DFT results

- Ru(0001), with a quarter layer of O in hcp hollows (2×2), surface Ru atom (bonded to O and 9 Ru, and to 2 O of the adsorbate; 1.0 Å below the adsorbate-free surface's top heavy atom) beside reacted RuO4 (split into O2Ru (on Ru) and 2 × O (on Ru)), coverage 0.99 per nm²: r2SCAN ΔSCF on r2SCAN+rVV10 geometries (remark: its lab check passed, but had no case like this; other products may be lower) Ru 3d5/2 core-level binding energy (CLBE, Fermi-level reference, aligned to one measured peak) 280.59 eV, binding energy offset of the ruthenium 3d5/2 photoemission peak from the substrate's own peak 0.59 eV, initial-state component of the Ru 3d5/2 binding energy shift with respect to the substrate line 0.69 eV, final-state contribution to the Ru 3d5/2 core-level shift relative to the substrate peak -0.10 eV